DFT results

formula; case; method; remark; stable charge with the Fermi level at the VBM of In0.5Ga0.5As [e]; stable charge with the Fermi level at the CBM of In0.5Ga0.5As [e]
arsenic vacancy with an added chlorine atom near the interface of Al2O3 deposited on cation-terminated In0.5Ga0.5As(001); 2.0 Å into In0.5Ga0.5As from interface 1 (cation-terminated top (001) face of In0.5Ga0.5As, in contact with Al2O3); HISS; "one site in one model; shallow levels aren't counted"; 2; 0.00
near-interface V_As in a pseudomorphic In0.5Ga0.5As/InP(001) heterostructure; at a depth of 3.7 Å in the In0.5Ga0.5As from interface 1, with 2 Ga + 2 In as nearest neighbors; TASK; "one site in one model; shallow levels aren't counted"; 1; -1